rVV10 predicts that a sheet of NbWS3Se (space group Pm) (2 layers) has a density of states within about 0.2 eV of the Fermi energy of 0.477 states/eV per atom.
PBEsol predicts that the (110) surface of AgAuMg2 (space group Fm-3m) (13.8 Å thick film) has a density of states within about 0.2 eV of the Fermi energy of 0.337 states/eV per atom.